{"compound": "reaction of Hf(CH3O)3(OH) with H2O to form Hf(CH3O)2(OH)2 and CH3OH in the gas phase", "method": "PW6B95-D3(BJ)//ωB97X-D3(BJ)", "remark": "the same calculation in ωB97M-V missed its lab check on transition metals' reaction enthalpies", "ΔH_rxn at 298 K [kJ mol⁻¹]": 9.5}